Simulation summary

At the PBEsol level, a Ta dopant on a Sn site in IrSn (space group No. 164) (1 in 18) shows a mean density of states in a window of roughly ±0.4 eV centred on E_F of 0.425 states/eV per atom.
According to r2SCAN, a neutral Ge-on-Mo antisite defect in MoGeO4 (space group No. 109) (24-atom cell) has a mean density of states in a window of roughly ±0.4 eV centred on E_F of 0.151 states/eV per atom, an electron spin polarization in an energy window around E_F of 97.26 %, a net μ_spin per cell of 6 Bohr magnetons and a largest atomic spin magnetic moment of 1.349 Bohr magnetons.
At the r2SCAN level, a Si dopant on a Ga site in Y3GaN (space group No. 166) (1 in 7) shows a mean density of states in a window of roughly ±0.4 eV centred on E_F of 0.391 states/eV per atom.
At the r2SCAN+rVV10+SOC level, a Pt dopant on an Ag site in TiMo5IrAg (space group No. 25) (1 in 4) shows a mean density of states in a window of roughly ±0.4 eV centred on E_F of 0.927 states/eV per atom.
According to HISS, a Pt dopant on a Fe site in D019 Fe3Ga (space group No. 194) (16.7% Pt) (remark: doubtful: the cell isn't fully relaxed) has a mean density of states in a window of roughly ±0.4 eV centred on E_F of 0.339 states/eV per atom, an electron spin polarization in an energy window around E_F of -37.36 %, a net μ_spin per cell of 14.39 Bohr magnetons and a largest atomic spin magnetic moment of 3.203 Bohr magnetons.
At the HSE03 level, a W dopant on a Hf site in HfTa2NbC4 (space group No. 160) (1 in 4) shows a mean density of states in a window of roughly ±0.4 eV centred on E_F of 0.270 states/eV per atom.
According to optPBE-vdW, a neutral V-on-Nb antisite in NbVC (space group C2/m) (36-atom cell) has a mean density of states in a window of roughly ±0.4 eV centred on E_F of 0.638 states/eV per atom.
At the r2SCAN level, Sc4PtAu2Zn (space group R-3m) shows a mean density of states in a window of roughly ±0.4 eV centred on E_F of 0.637 states/eV per atom.